DFT results

We ran DFT-r2SCAN on B in dilute solid solution in YTaN₂ (Pnma) and found that its E_sol(B_N) is 0.08 eV, its E_sol(B_N) at the solubility limit is 1.46 eV and its B_N defect relaxation volume ΔV_rel is 3.8 Å^3.
When B in dilute solid solution in ζ-dimanganese nitride (Pbcn) is calculated with DFT-r2SCAN, the E_sol(B_N) is 0.23 eV, the E_sol(B_N) at the solubility limit is 1.58 eV and the B_N defect relaxation volume ΔV_rel is 0.4 Å^3.
We ran DFT-r2SCAN on B in dilute solid solution in AlTi₃N₄ (Pm-3m) and found that its E_sol(B_N) is -0.38 eV, its E_sol(B_N) at the solubility limit is 0.78 eV and its B_N defect relaxation volume ΔV_rel is 3.2 Å^3.